Simulation summary

r²SCAN run on Ni₄Mn₃Cu (Fmm2) (remark: doubtful: the cell and its end members may not have kept one structure) finished: mixing enthalpy with respect to Pmmn NiCu and Pmmn NiMn = -316.0 meV per atom